formula & method & electron barrier from the first layer into the second [eV] & hole barrier from the first layer into the second [eV] & theoretical first layer's gap [eV] & theoretical second layer's gap [eV] \\
\hline
Ge$_{0.3125}$Si$_{0.6875}$/Ge$_{0.53125}$Si$_{0.46875}$ heterojunction, pseudomorphic on Ge(110) & HSE06 + spin-orbit coupling & 0.151 & -0.107 & 0.853 & 0.897 \\